Calculated properties

At the HSE06 level, KNd(CO3)2 (Pc) (remark: 4f levels left out) shows a theoretical band gap of 6.30 eV. According to r2SCAN, CeFe4Al8 (I4/mmm, tetragonal) has an energy of formation of -0.36 eV per atom.